second transition state in the aqueous oxidation of the Si-Sn bond of Si(OH)3-SnH3 (a cluster model of SiGeSn) by HO2⁻, 3 further explicit waters, etchant at 1 mol/L, multistep oxidation; at this point: Sn-O forms, Si-Sn breaks, O-O breaks and H transfer by B3LYP-D4/C-PCM => Si–Sn(leaving group) distance 2.836 Å, magnitude of the unstable-mode frequency 171 cm-1
the second transition state in the aqueous cleavage of the Si-Sn bond of SiH3-SnH3 (a cluster model of SiGeSn) by water, 3 further explicit waters, in pure water, direct path with no adduct; at this point: 2 H transfers by B3LYP-D4/C-PCM => Si–Sn(leaving group) distance 4.344 Å, magnitude of the unstable-mode frequency 1304 cm-1
the first intermediate in the aqueous cleavage of the Si-Sn bond of SiF3-SnH3 (a cluster model of SiGeSn) by HF, 3 further explicit waters, etchant at 1 mol/L, associative path; at this point: adduct by B3LYP-D4/C-PCM => Si–Sn(leaving group) distance 2.586 Å